Calculated properties

1. MgCd2Zn5O8 [Pm]: DD-r²SCANH calculated widest gap near the Fermi level 2.538 eV, calculated gap between filled and empty levels 2.538 eV
2. tetragonal Nb3Ru4Cu [I4/mmm], (100) facet, 6.6 Å film: r²SCAN+rVV10+SOC (remark: doubtful: it includes the strain energy of another functional's geometry) surface energy 2.89 J/m2
3. tetragonal MgInSnBi [P4mm], (110) facet, 14.6 Å film: r2SCAN meta-GGA work function 3.96 eV
4. orthorhombic Ga3AlAsSb3 [Pmm2]: r2SCAN meta-GGA lattice constant a 4.258 Å, lattice constant b 8.526 Å, lattice constant c 6.020 Å
5. monoclinic alumina (Al2O3) [P2_1/c], (010) facet, 6.0 Å film: HSE06 hybrid DFT calculated smallest direct gap 5.540 eV; vs experimental value: bulk Al2O3 (α (sapphire), R-3c): band gap = 8.8 eV
6. monoclinic Ta2WMo6 [C2/m], (110) facet, 8.4 Å film: HSE06 hybrid DFT (remark: doubtful: it includes the strain energy of another functional's geometry) surface energy 3.52 J/m2
7. rhombohedral Ti4C3O [R-3m], neutral V_Ti center (next to 6 C), 32-atom cell: mBEEF density of states within about 0.4 eV of the Fermi level 0.200 states/eV per atom
8. tetragonal Y3VPd12 [P4/mmm]: r²SCAN+rVV10 density of states within about 0.4 eV of the Fermi level 0.474 states/eV per atom
9. tetragonal Pd3Se4 [I4_1/amd], Te_Se center, 1 in 16: HSE12s density of states within about 0.4 eV of the Fermi level 0.348 states/eV per atom
10. monoclinic thallium antimony telluride (TlSbTe2) [C2/m]: SevenNet-l3i5 (machine-learned potential) shear modulus (Hill average) 12.05 GPa, Young's modulus (Hill average) 31.61 GPa, elastic constant C11 49.81 GPa, elastic constant C12 19.18 GPa, elastic constant C13 22.03 GPa, elastic constant C33 31.48 GPa
11. Co4GaSe8 [F-43m], (001) surface, 15.0 Å film: HSE06 hybrid DFT (remark: doubtful: it includes the strain energy of another functional's geometry) surface energy 0.33 J/m2
12. trigonal MgYCuP2 [P3m1], (11-20) facet, 16.0 Å film: r²SCAN+D3(BJ) ionization energy 3.88 eV
13. monoclinic HfZr2TiN4 [C2/m], neutral V_Hf center, 32-atom cell, from the pure elements: rev-vdW-DF2 (remark: doubtful: it includes the strain energy of another functional's geometry) formation energy 3.45 eV
14. modified spinel magnesium orthosilicate: GW (G0W0 from r²SCAN) calculated widest gap near the Fermi level 7.894 eV, calculated gap between filled and empty levels 7.894 eV; vs experimental value: Mg2SiO4 (forsterite, olivine, Pnma): band gap = 8.8 eV (approximate)
15. tetragonal dizirconium silicide (Zr2Si) [I4/mcm], Rh_Zr center, 1 in 16: r2SCAN meta-GGA density of states within about 0.4 eV of the Fermi level 0.575 states/eV per atom
16. TlHClBr [Cm], (010) surface, 15.0 Å film: HISS calculated band gap 4.68 eV